Calculated properties

With r²SCAN+SOC, we obtain for a neutral Mo antisite on the Cr site in Mo3Cr in Pm-3n (32-atom cell, Mo-rich) an E_form of 0.56 eV.
With DSH, we obtain for a Si substitutional on Nb in cubic pyrochlore calcium pyroniobate (1 in 8) a computed largest spacing between adjacent energy levels near the Fermi level of 2.983 eV, a computed E_gap (HOMO-LUMO) of 0.000 eV, a net spin magnetisation per cell of 1 Bohr magnetons and a maximum atom-resolved spin moment of 0.266 Bohr magnetons. Experiment gives undoped Ca2Nb2O7 (phase not stated) a band gap of 4.3 eV (powder).
Calculations on a S substitutional on Sb in Ga5AlAs5Sb in Cm (1 in 4) with r²SCAN-L yield a computed largest spacing between adjacent energy levels near the Fermi level of 0.689 eV and a computed E_gap (HOMO-LUMO) of 0.000 eV.
With PBEsol+DMFT, we obtain for Sc2MnPd9 in P4/mmm a largest lasting magnetic moment of any d shell in the paramagnetic regime of 4.105 Bohr magnetons and a max. instantaneous d moment of 4.181 Bohr magnetons.